Simulation summary

At the HSE06 level, a nearest-neighbor Nb<sub>Hf</sub>–Ba<sub>Hf</sub> pair in monoclinic hafnium(IV) oxide (P2<sub>1</sub>/c) (charge 0, spin 1/2, about C1 symmetry, nucleus: Hf with 7 O at 1.97 to 2.46 Å, 2.26 Å from the atom with the most spin) (remark: this charge is never the stable one; the isotropic part lacks core polarization) shows an isotropic ¹⁷⁷Hf hyperfine coupling a of -21.5 MHz and an axial ¹⁷⁷Hf hyperfine coupling b (A∥ = a + 2b) of -0.59 MHz.